Formula, Space group, Case, Functional, Remark, Result
triclinic bismuth orthotantalate, -, -, DFT-PBEsol, -, formation energy from the elements -2.29 eV atom⁻¹
Mg2TeS, Cm, -, hybrid DFT (HSE06), -, Γ-point frequency of the computational cell's topmost phonon branch 332.8 1/cm; energy relative to the composition-weighted average of MgTe and MgS in their P63mc forms 55.29 meV per atom
CoZn₃Te₄, P4̄2m, -, DFT-PBEsol, -, net magnetization 0.00 μB per atom
B19 MoRh, -, shear strain of +1.5% between the [100] and [001] directions, DFT (r2SCAN), -, mean NN distance 2.686 Å; shortest Mo nearest-neighbour distance 2.684 Å; longest Mo bond length in the first coordination shell 2.822 Å
W₂TaMo₃, P4mm, -, EAM (force field), -, bulk modulus 272 GPa
MgPtAs, F-43m, -, N12, -, atomic volume 18.2 Å3/atom
MnCo₅Pt₂, I4/mmm, -, hybrid DFT (HSE06), doubtful, formation energy from the elements -0.46 eV atom⁻¹
TiTaO₄, I4₁md, -, MACE-MPA-0 (machine-learned potential), -, atomic volume 11.5 Å3/atom